Computed values

compound  case  theory  remark  E<sub>VBM</sub> − E<sub>vac</sub> for the upper half of the slab [eV]  vacuum-referenced CBM projected on the upper half of the slab [eV]
F-containing a-HfO<sub>2</sub> after O → 2 F exchange at 2.5 O/nm² (rearranged structure)  A = 1.20 nm² per surface cell  r²SCAN+rVV10  a rebuilt layer, which a real surface needn't reach; one patch of a glass that a learned potential made; the slab may be too thin  -8.88  -3.62
a rearranged form of bare β-Ga2O3(010), after replacing 5.1 O per nm² by 2 Cl each  1.37 nm² cell  r²SCAN+rVV10  a rebuilt layer, which a real surface needn't reach  -8.14  -4.40
initially bare α-Al2O3(0001), after adsorbing 5.1 HBr per nm²  1.37 nm² cell  HSE06//r²SCAN+rVV10  -  -8.45  -2.23
Cl-terminated Si(111) (one Cl per top Si atom) with 3.5 Cl per nm² additionally adsorbed  A = 1.15 nm² per surface cell  r²SCAN+rVV10  a rebuilt layer, which a real surface needn't reach; this method missed its lab check on level shifts  -6.13  -5.47
initially bare bixbyite-type In<sub>2</sub>O<sub>3</sub>(111) after O → 2 Br exchange at 5.1 O sites per nm²  A = 1.78 nm² per surface cell  r²SCAN+rVV10  a rebuilt layer, which a real surface needn't reach  -7.59  -5.34
AlN(10-10), with one NH2 on each top Al and one H on each top N, after replacing 2.2 NH2 per nm² by F  A = 0.93 nm² per surface cell  HSE06//r²SCAN+rVV10  -  -6.51  -1.21
GaN(0001) surface with 3/4 ML NH<sub>2</sub> and 1/4 ML NH<sub>3</sub> atop the surface Ga atoms  A = 1.05 nm² per surface cell  r²SCAN+rVV10  the polar slab has an unscreened field  -5.29  -1.78
previously adsorbate-free (100) face of MgO loaded with 0.7 HCl per square nanometer  A = 1.41 nm² per surface cell  HSE06//r²SCAN+rVV10  -  -6.98  -1.53
initially clean anatase TiO<sub>2</sub>(101) after adsorption of 7.8 HBr/nm²  A = 1.16 nm² per surface cell  HSE06//r²SCAN+rVV10  a rebuilt layer, which a real surface needn't reach  -7.84  -5.64
previously adsorbate-free (110) face of InP loaded with 2.0 HBr per square nanometer  A = 1.47 nm² per surface cell  r²SCAN+rVV10  this method missed its lab check on level shifts  -6.14  -4.65
rearranged form of α-cristobalite SiO2(101) with NH2, after replacing 4.9 NH2 per nm² by Cl  A = 1.63 nm² per surface cell  r²SCAN+rVV10  the surface is metastable, as it has a lower form  -8.56  -1.80
hydroxylated rutile SnO2(110), with 4.7 terminal OH and 4.7 bridging OH per nm², after adsorbing 3.1 HCl per nm²  1.29 nm² cell  r²SCAN+rVV10  sensitive to the slab's thickness  -7.50  -5.66
β-Si3N4(0001) with 6.0 NH2 and 6.0 NH per nm², after replacing 2.0 NH2 per nm² by Cl  1.50 nm² cell  HSE06//r²SCAN+rVV10  -  -5.76  -0.72
initially bare C-type (bixbyite) Y<sub>2</sub>O<sub>3</sub>(111) after HF adsorption to a surface coverage of 9.3 per square nanometer  A = 1.94 nm² per surface cell  HSE06//r²SCAN+rVV10  a rebuilt layer, which a real surface needn't reach  -7.09  -1.21
restructured pre-fluorinated m-ZrO<sub>2</sub>(-111) carrying F, after O-to-F exchange of 4.5 O nm⁻² at 2 F per O removed  A = 1.33 nm² per surface cell  HSE06//r²SCAN+rVV10  a rebuilt layer, which a real surface needn't reach  -9.80  -3.67
a rearranged form of amorphous InGaZnO4 with OH, after replacing 6.9 OH per nm² by Cl  1.16 nm² cell  r²SCAN+rVV10  a rebuilt layer, which a real surface needn't reach; one patch of a glass that a learned potential made  -7.68  -5.75